Simulation summary

* metal-insulator-metal stack of monoclinic (010) ZrO2 with (001) TiN electrodes and an additional oxygen dose of 5.5 × 10¹⁴ atoms/cm², Zr atom (bonded to 6 O at 2.04 to 2.21 Å; bonded to the added O; 3.1 Å into the monoclinic ZrO2(010) from the electrode's outer plane) at interstitial O (4.3 Å into the monoclinic ZrO2(010) from the electrode's outer plane) in a stack: PBEsol ΔSCF on r2SCAN geometries (remark: atoms' shifts narrowly missed their lab check; one small model of the interface; includes a wider rearrangement of the stack; a final state screened by an electron from the metal, up to 1 eV under the poorly screened one; the oxide's binding energies are probably too high) Fermi-referenced Zr 3d binding energy of the solid minus the vacuum-referenced value for ZrF4 gas -9.15 eV